Simulation summary

Pt5CuZn4 (P4/mmm) / r²SCAN / unscreened intraband plasma energy 7.13 eV / smallest eigenvalue of the unscreened plasma frequency tensor 6.82 eV / −ε_1/ε_2 at 633 nm 0.30 / solar absorptivity of the opaque material 34 % / luminous transmittance T_lum for a 10 nm thin film 27 % / width of the hyperbolic frequency range 0.00 eV